Computed values

r2SCAN+rVV10 gives monoclinic Ge2Sb2Se5 in P21/m a calculated band gap of 0.3 eV. r²SCAN predicts that the (11-23) face of hexagonal GaHfCu2 in P63/mmc has a WF of 4.2 eV. r2SCAN+rVV10 predicts that the (010) face of monoclinic tristrontium aluminate in P21/c has an ionization energy (IE) calculated with a semilocal XC functional of 4.39 eV and a semilocal EA of 0.85 eV. r²SCAN predicts that monoclinic monocalcium aluminate in P21/m has an elongation of the equilibrium crystal shape of 1.23, an ECS flatness of 1.01, a dominant facet family's share of the equilibrium crystal shape (ECS) area of 25 %, an area-weighted mean surface energy from the Wulff construction of 1.259 J/m^2, a formation energy of a 5-nanometer particle of -3.215 eV per atom and an ECS sphericity of 0.87. r²SCAN gives a He interstitial defect in orthorhombic Ti2HfN4 in Cmcm a change in total cell magnetisation on addition of one helium atom of 0.00 Bohr magnetons. r2SCAN+rVV10 predicts that the (0001) surface of NdSI in R-3m (remark: 4f levels left out) has an E_vac − E_VBM of 6.7 eV. r²SCAN gives the (211) face of cubic FeCu3Se4 in P-43m a surface energy σ of 0.5 J/m^2. r2SCAN+rVV10 predicts that spinel Sc2ZnS4 has a mean atomic volume of 20 Å³ per atom. r²SCAN gives the (11-24) face of hexagonal AlAuTi in P63/mmc a surface energy σ of 1.6 J/m^2. r²SCAN predicts that the (10-1) surface of Nb2VC2 in C2/c has a WF of 3.9 eV. r2SCAN, against HSE06's band edges gives a Na interstitial defect in clinoenstatite (magnesium metasilicate) in P21/c an EC − ED of 1.36 eV and a deepest defect level measured from the nearest band edge of 1.36 eV. HSEsol predicts that cubic SnNd8Ag7Cs16Br48 in Fm-3m (remark: 4f moments left out; the magnetic order is undecided) has a total magnetic moment per atom of 0.0 μB per atom. r2SCAN+rVV10 predicts that rhombohedral InSb3Se6 in R3m has a shear elastic modulus of 17 GPa and an E of 45 GPa. HSE gives rhombohedral Nb6SrTlKCl18 in R3 a calculated direct gap Eg^dir of 1.66 eV, a calculated fundamental gap including spin–orbit effects of 1.56 eV, a density of 3.72 g/cm3 and an energy relative to competing phases of 0 meV atom⁻¹. r2SCAN+rVV10 gives the (123) face of orthorhombic Zn8Ag3Ca3 in Immm a surface energy σ of 1.1 J/m^2. r2SCAN, against HSE06's band edges gives a Ni interstitial defect in tetragonal zirconium dioxide an EC − ED of 1.40 eV and a deepest defect level measured from the nearest band edge of 2.24 eV.